Within PBEsol, a freestanding 1.84 nm (11-20) film of hexagonal cobalt in P63/mmc (15-layer slab at 300 K, current in the [0001] direction, from site projections within atomic spheres) (remark: a lower magnetic state may have been missed) is found to have a layer-resolved ballistic conductance fraction (layer 7 from the top) of 7.2 %, a layer-resolved ballistic conductance fraction (layer 8 from the top) of 7.3 %, a layer-resolved ballistic conductance fraction (layer 9 from the top) of 7.2 %, a layer-resolved ballistic conductance fraction (layer 10 from the top) of 7.3 %, a layer-resolved ballistic conductance fraction (layer 11 from the top) of 6.7 % and a layer-resolved ballistic conductance fraction (layer 12 from the top) of 6.7 %.
Within HSE06, N at the O position adjacent to Hf at the Y position in cubic yttrium oxide (lowest-energy configuration for each charge state) (remark: the supercell may bias an open shell's anisotropy; not checked against measurements) is found to have a minimum dE_f/dε over defect orientations for biaxial tensile strain in the (001) plane, q = +1, EF at the VBM of 45 meV/%, a largest (most positive) strain derivative of the formation energy among defect orientations, (001) biaxial tension, charge state +1, Fermi level at the valence band maximum of 51 meV/%, a minimum ∂E_form/∂ε over orientations, uniaxial tension along [110] with lateral relaxation, charge state +1, Fermi level at Ev of 0 meV/% and a max ∂E_form/∂ε for [110] uniaxial stress, tension positive, maximum taken over orientations, charge state q = +1, εF = VBM of 36 meV/%.
Within LAK on r²SCAN geometries, an O atom (of a hydroxyl; neighbours Zn at 2.00 Å (which has 5 O), Zn at 2.03 Å (4 O), Zn at 2.04 Å (3 O); H at 0.996 Å; 1.0 Å from the defect) at interstitial H (charge -1; as a hydroxyl; nearest metals Zn at 2.2 Å, Ga at 2.5 Å, Zn at 2.5 Å, Zn at 2.7 Å and Ga at 3.0 Å) in gallium zinc oxide (amorphous, 1 Ga per 1 Zn) (remark: such values missed their lab check; a learned potential made the glass; metals trap two of the electrons) is found to have a ¹⁷O quadrupolar coupling constant C_Q of -4.12 MHz and an EFG tensor asymmetry of 0.76.
Within HSE06 at r²SCAN's lattice, a C interstitial adjacent to substitutional Si in cubic diamond (carbon) (charge +1, C1 but nearly Cs symmetry, local vibrational mode: the highest of 3, mainly a stretch of C-C) is found to have a harmonic wavenumber of 1896 cm-1.
Within binary-encounter-Bethe (BEB) theory on G0W0 levels//ωB97X-D3(BJ), gaseous V(NH2) (name: amidovanadium) (remark: not checked against measurements) is found to have a total cross section for ionization by electron impact at 8 eV of 0.329 Å², a total cross section for ionization by electron impact at 10 eV of 1.10 Å², a total cross section for ionization by electron impact at 12 eV of 1.94 Å², a total cross section for ionization by electron impact at 15 eV of 3.14 Å², a total cross section for ionization by electron impact at 20 eV of 4.80 Å² and a total cross section for ionization by electron impact at 30 eV of 6.76 Å².
neutral aqueous hydrolysis of Si(CH3)2(NH2)–NHSiH3 (a cluster mimicking SiCN) at the Si–N bond (3 additional explicit water molecules, pure water, associative mechanism) was studied in r²SCAN-D4/SMD//B3LYP-D4 (remark: this method missed its lab check; rough, as its top isn't a saddle; ωB97M-V's Si-N barriers are far below those from measured etch rates), where its activation free energy at 25 °C (largest rise from the reactants or any earlier minimum) equals 73.9 kJ/mol and its decadic logarithm of the Eyring–Polanyi rate per bond in s⁻¹ at 25 °C in neat water equals -0.2.
A Ga atom (bonded to 4 O; 3.85 Å from the defect) at an O vacancy (charge +2; the missing O was bonded to 3 Ga; nearest metals Ga at 1.9 Å, Ga at 2.4 Å, Ga at 2.7 Å, Ga at 3.0 Å and Ga at 3.2 Å) in amorphous Ga2O3 was studied in r²SCAN (remark: not checked against measurements; a learned potential made the glass; without the cell's charged background, about 0.2 eV higher per unit of positive charge; with the core hole its sign may differ), where its initial-state ΔBE(Ga 1s) vs. the Ga mean in the defect-free film equals 0.47 eV and its defect-induced initial-state shift in the Ga 1s binding energy of the same atom equals 0.01 eV.
Bi at the Si position in alpha-quartz silica in P3221 (charge 0, spin 1/2, about C1 symmetry, nucleus: O with 2 Si at 1.59 to 1.60 Å, 2.54 Å from the atom with the most spin) was studied in HSE06, where its isotropic ¹⁷O hyperfine constant A_iso equals -8.85 MHz, its ¹⁷O dipolar hyperfine coupling T (A∥ = a_iso + 2T) equals -2.35 MHz, its ¹⁷O quadrupolar coupling constant CQ equals -5.17 MHz, its asymmetry parameter of the electric-field-gradient (EFG) tensor equals 0.20, its Voronoi spin population of the atom equals 0.013 electrons and its atomic s spin population ρs (PAW sphere) equals 0.001 electrons.